{"formula": "YGaN2", "sg": "I41/amd", "case": "on the lattice of YInN2", "xc": "DFT-PBE", "remark": "without LO-TO splitting", "top zone-centre optical mode [cm-1]": 406}
{"formula": "MgCd3S4", "sg": "Amm2", "case": "-3% uniaxial strain along [001]", "xc": "DFT-PBE", "lattice constant a [Å]": 4.200, "b-axis lattice constant [Å]": 8.390, "cell parameter along the c axis [Å]": 11.35, "ρ_calc [g/cc]": 4.066, "average nearest-neighbor distance ⟨d_NN⟩ [Å]": 2.511, "minimum first-shell distance around Mg [Å]": 2.474}